DFT results

DFT-r2SCAN run on CsRbLi₂Hg₂S₄ in Cmm2 finished: lowest optical phonon at the zone centre (negative if imaginary) = 32.70 cm⁻¹, mean electronic relative permittivity = 4.061, long-wavelength refractive index (mean over directions) = 2.015
HSE12s run on Ag₂NiAl₃ in P4/mmm finished: lowest optical phonon at the zone centre (negative if imaginary) = 58.86 cm⁻¹
PET-OMAD-S (machine-learned potential) run on Ta2WSi2 in P4/mbm finished: lowest optical phonon at the zone centre (negative if imaginary) = 84.20 cm⁻¹
DFT-PBEsol run on cubic K₂LiAlH₆, biaxial ε_∥ = +0.8%, (001) plane finished: lowest optical phonon at the zone centre (negative if imaginary) = 149.2 cm⁻¹, mean electronic relative permittivity = 3.663, long-wavelength refractive index (mean over directions) = 1.914, birefringence (extraordinary less ordinary index) = -0.008
SevenNet-l3i5+D3(BJ) (machine-learned potential) run on Cd₂GeO₄ (cadmium orthogermanate) in C2/m, at the lattice parameters of Cd₂SnO₄ finished: lowest optical phonon at the zone centre (negative if imaginary) = -94.19 cm⁻¹
DFT-r2SCAN run on Tl₂LiYI₆ in Fm3̄m finished: lowest optical phonon at the zone centre (negative if imaginary) = -38.66 cm⁻¹
AM05 run on blue gold (AuIn₂) finished: lowest optical phonon at the zone centre (negative if imaginary) = 118.6 cm⁻¹
MACE-MPA-0 (machine-learned potential) run on CsCl-type MnPd, +2.4% biaxial (001) strain at constant perpendicular cell length (remark: not the ground state) finished: lowest optical phonon at the zone centre (negative if imaginary) = 162.2 cm⁻¹
DFT-PBEsol run on Be₄Te₃Se in Amm2, biaxial ε_∥ = +1%, (010) plane finished: lowest optical phonon at the zone centre (negative if imaginary) = 25.65 cm⁻¹
HISS run on MgNb₂Rh₃ in P4/mmm finished: lowest optical phonon at the zone centre (negative if imaginary) = 85.45 cm⁻¹
DFT-PBEsol run on CdZn₂HgSeTe₃ in Cm, biaxial ε_∥ = +2%, (001) plane finished: lowest optical phonon at the zone centre (negative if imaginary) = 26.51 cm⁻¹
MACE-MPA-0+D3(BJ) (machine-learned potential) run on Mg2AsPS6 in R3 finished: lowest optical phonon at the zone centre (negative if imaginary) = 99.63 cm⁻¹